Calculated properties

CoNiCuAl (space group F-43m)
functional: PBEsol
density of states within about 0.2 eV of the Fermi level: 0.775 states/eV per atom
mean Fermi velocity: 2.503 10⁵ m/s

FeIr2Ni8 (space group C2/m), (110) surface, 10.3 Å film
functional: HSE06
density of states within about 0.2 eV of the Fermi level: 0.281 states/eV per atom
spin polarisation near the Fermi level: -8.73 %
largest spin moment on one atom: 3.437 μB